ωB97M-V/SMD//B3LYP-D4 predicts that the aqueous cleavage of the Si-Si bond of SiH3-SiH3 (a cluster model of silicon) by F⁻ (1 further explicit water, etchant at 1 mol/L, associative path) (remark: this method missed its lab check; the change with temperature is unreliable; rough, as its top isn't a saddle; with so few waters the barrier may be far off) has a Gibbs energy barrier at 80 °C (largest rise from the reactants or any minimum reached first) of 51.1 kJ/mol and a log10 of the Eyring rate per bond in s⁻¹ (80 °C, 1 mol/L of etchant) of 5.3. ωB97M-V/SMD//B3LYP-D4 predicts that the aqueous oxidation of the Si-H bond of Si(OH)3-H by peracetic acid with HF (3 additional explicit water molecules, 1 M preassociated etchant, stepwise oxidation) (remark: this method missed its lab check; the change with temperature is unreliable) has a Gibbs energy barrier at 80 °C (largest rise from the reactants or any minimum reached first) of 114.5 kJ/mol and a log10 of the Eyring rate per bond in s⁻¹ (80 °C, 1 mol/L of preassociated etchant) of -4.1. ωB97M-V/SMD//B3LYP-D4 gives aqueous Ge–H bond cleavage in GeH₃-H by H2O with the assistance of H₃PO₄ (direct reaction in 1 M etchant without forming an adduct, 3 extra explicit solvent waters) (remark: this method missed its lab check; the change with temperature is unreliable; ωB97M-V's barriers for Ge and SiGe are far above those from measured etch rates) a Gibbs energy barrier at 80 °C (largest rise from the reactants or any minimum reached first) of 168.1 kJ/mol, a log10 of the Eyring rate per bond in s⁻¹ (80 °C, 1 mol/L of etchant) of -12.0, a Gibbs energy barrier at 160 °C (largest rise from the reactants or any minimum reached first) of 179.7 kJ/mol and a log10 of the Eyring rate per bond in s⁻¹ (160 °C, 1 mol/L of etchant) of -8.7. ωB97M-V/SMD//B3LYP-D4 gives the aqueous cleavage of the Si-O bond of Si(OH)3-OB(OH)3⁻ (a cluster model of borosilicate glass) by HF2⁻ with NH4⁺ (3 further explicit waters, etchant at 1 mol/L, its parts already together, associative path) (remark: this method missed its lab check; the change with temperature is unreliable) a Gibbs energy barrier at 80 °C (largest rise from the reactants or any minimum reached first) of 59.6 kJ/mol and a log10 of the Eyring rate per bond in s⁻¹ (80 °C, 1 mol/L of preassociated etchant) of 4.1. ωB97M-V/SMD//B3LYP-D4 predicts that acid hydrolysis of the Si–N bond in the silicon nitride cluster model SiF₃-NHSi(NH₂)₃ by H₃O⁺ in aqueous solution (associative attack at 1 molar etchant, with 3 more water molecules included explicitly) (remark: this method missed its lab check; the change with temperature is unreliable; ωB97M-V's Si-N barriers are far below those from measured etch rates) has a Gibbs energy barrier at 80 °C (largest rise from the reactants or any minimum reached first) of 34.7 kJ/mol, a log10 of the Eyring rate per bond in s⁻¹ (80 °C, 1 mol/L of etchant) of 7.7, a Gibbs energy barrier at 160 °C (largest rise from the reactants or any minimum reached first) of 36.2 kJ/mol and a log10 of the Eyring rate per bond in s⁻¹ (160 °C, 1 mol/L of etchant) of 8.6. ωB97M-V/SMD//B3LYP-D4 predicts that the aqueous cleavage of the Sn-O bond of Sn(OH)₃-OSn(OH)₂CH₃ (a cluster model of a tin-oxo resist) by OH⁻ (explicit solvation by 3 extra waters, 1 molar etchant, hydrolytic mechanism) (remark: this method missed its lab check; the change with temperature is unreliable; the metal has fewer neighbors than in many solids, so may react far more easily than its film; the metal may hold too few waters; ωB97M-V's barriers on metals are below measured ones; forms with a further bridge, which can be much lower, were left out) has a Gibbs energy barrier at 80 °C (largest rise from the reactants or any minimum reached first) of 36.8 kJ/mol and a log10 of the Eyring rate per bond in s⁻¹ (80 °C, 1 mol/L of etchant) of 7.4. ωB97M-V/SMD//B3LYP-D4 gives the Si-Si bond-breaking attack of HF₂⁻(aq) on the SiF₃-SiH₂SiH₃ cluster model of silicon (associative attack at 1 molar etchant, with 3 more water molecules included explicitly) (remark: this method missed its lab check; the change with temperature is unreliable) a Gibbs energy barrier at 80 °C (largest rise from the reactants or any minimum reached first) of 53.5 kJ/mol and a log10 of the Eyring rate per bond in s⁻¹ (80 °C, 1 mol/L of etchant) of 5.0. ωB97M-V/SMD//B3LYP-D4 predicts that Si nitride Si-N scission by HF (Si(OH)₃-NHSiH₃ cluster, aqueous phase) (associative attack at 1 molar etchant, with 4 more water molecules included explicitly) (remark: this method missed its lab check; the change with temperature is unreliable; ωB97M-V's Si-N barriers are far below those from measured etch rates) has a Gibbs energy barrier at 80 °C (largest rise from the reactants or any minimum reached first) of 61.9 kJ/mol and a log10 of the Eyring rate per bond in s⁻¹ (80 °C, 1 mol/L of etchant) of 3.7. ωB97M-V/SMD//B3LYP-D4 predicts that H₂O₂-induced Ti–N bond breaking without O–O dissociation at an oxidized titanium nitride surface in water (cluster model: TiF₃-NH₂) (pathway with the entering group first bound to the metal, at 1 M etchant with 3 more explicit waters) (remark: this method missed its lab check; the change with temperature is unreliable; the metal has fewer neighbors than in many solids, so may react far more easily than its film; the metal may hold too few waters; ωB97M-V's barriers on metals are below measured ones) has a Gibbs energy barrier at 80 °C (largest rise from the reactants or any minimum reached first) of 44.8 kJ/mol and a log10 of the Eyring rate per bond in s⁻¹ (80 °C, 1 mol/L of etchant) of 6.2. ωB97M-V/SMD//B3LYP-D4 gives the aqueous cleavage of the Si-H bond of Si(OSiH3)(SiH3)2-H (a cluster model of silicon's native oxide) by acid hydrolysis with H3O⁺ (3 further explicit waters, etchant at 1 mol/L, direct path with no adduct) (remark: this method missed its lab check; the change with temperature is unreliable; a structure keeps a stray imaginary mode; probably too high, as the hydronium must stay beside the bond) a Gibbs energy barrier at 80 °C (largest rise from the reactants or any minimum reached first) of 139.6 kJ/mol, a log10 of the Eyring rate per bond in s⁻¹ (80 °C, 1 mol/L of etchant) of -7.8, a Gibbs energy barrier at 160 °C (largest rise from the reactants or any minimum reached first) of 155.5 kJ/mol and a log10 of the Eyring rate per bond in s⁻¹ (160 °C, 1 mol/L of etchant) of -5.8. ωB97M-V/SMD//B3LYP-D4 gives F⁻ attack on a Ge(OH)₃-OGe(OH)₃ cluster representing GeO₂ with Ge–O bond rupture in aqueous medium (without additional explicit water molecules, etchant 1 mol L⁻¹, associative route) (remark: this method missed its lab check; the change with temperature is unreliable; the vibrations don't confirm a saddle; with so few waters the barrier may be far off) a Gibbs energy barrier at 80 °C (largest rise from the reactants or any minimum reached first) of 62.9 kJ/mol and a log10 of the Eyring rate per bond in s⁻¹ (80 °C, 1 mol/L of etchant) of 3.6. ωB97M-V/SMD//B3LYP-D4 gives the solution-phase Si-Si bond oxidation of Si(SiH₃)F₂-SiH₃ (Si cluster model, oxidizer: H₂O₂, solvent: water) (without additional explicit water molecules, one-step (concerted) oxidation, etchant at 1 M) (remark: this method missed its lab check; the change with temperature is unreliable; a closed shell was kept, though an open one is lower; probably too high, as this functional overestimates saddles with a long O-O bond) a Gibbs energy barrier at 80 °C (largest rise from the reactants or any minimum reached first) of 145.0 kJ/mol and a log10 of the Eyring rate per bond in s⁻¹ (80 °C, 1 mol/L of etchant) of -8.6.